[HSE06] Cr1 S3 Si1 (R-3): computed lowest direct bandgap = 2.53 eV
[HSE06] Rb2OsO2Cl4 (I4/mmm): computed lowest direct bandgap = 3.20 eV, computed band gap including spin-orbit coupling = 3.14 eV, computed smallest same-k valence-to-conduction gap with SOC = 3.15 eV
[HSE06] F3 Hg1 K1 (Pm-3m): computed lowest direct bandgap = 5.27 eV, computed band gap including spin-orbit coupling = 2.16 eV, computed smallest same-k valence-to-conduction gap with SOC = 5.24 eV
[HSE06] Fe1 I1 O2 Sr1 (C2/m): computed lowest direct bandgap = 2.73 eV, computed band gap including spin-orbit coupling = 2.52 eV
[HSE06] TaNb(PO4)3 (R3c): computed lowest direct bandgap = 1.61 eV
[r2SCAN+U] Ba2 Br2 Cu3 O4 (I4/mmm): computed lowest direct bandgap = 1.52 eV
[HSE06] Nb1 O5 Te1 (P1): computed lowest direct bandgap = 3.35 eV, computed band gap including spin-orbit coupling = 3.30 eV, computed smallest same-k valence-to-conduction gap with SOC = 3.30 eV
[GW (G₀W₀@r2SCAN)] SrTa2O6 (C2/m): computed lowest direct bandgap = 6.71 eV, spectral weight of the quasiparticle peak at the VBM = 0.77, quasi-particle pole strength at the conduction band bottom = 0.82, computed band gap including spin-orbit coupling = 6.70 eV, computed smallest same-k valence-to-conduction gap with SOC = 6.70 eV; vs expt.: SrTa2O6 (orthorhombic, Pnma): band gap 4.4 eV; SrTa2O6 (phase not stated): band gap 4.4 eV (powder)
[HSE06] Al1 As1 O6 Zn2 (C2/c): computed lowest direct bandgap = 4.39 eV, computed band gap including spin-orbit coupling = 4.31 eV
[r2SCAN] BaPbBe2F8 (C2/m): computed lowest direct bandgap = 6.10 eV, computed band gap including spin-orbit coupling = 5.47 eV
[HSE06] Li2 S4 Si1 Sr1 (I-42m): computed lowest direct bandgap = 3.78 eV, computed band gap including spin-orbit coupling = 3.78 eV; vs expt.: band gap 3.94 eV (tetragonal)
[r2SCAN+U+rVV10] CsNaMn2Br6 (C2/c): computed lowest direct bandgap = 4.31 eV
[HSE06] GdV2O4 (C2): computed lowest direct bandgap = 1.49 eV
[HSE06] As2 Cs1 K1 P1 (Fmmm): computed lowest direct bandgap = 1.02 eV, computed band gap including spin-orbit coupling = 0.93 eV
[HSE06] I12 Ni1 Sc7 (R-3): computed lowest direct bandgap = 0.96 eV, computed band gap including spin-orbit coupling = 0.93 eV
[HSE06] potassium vanadyl phosphate (P2_12_12_1): computed lowest direct bandgap = 4.46 eV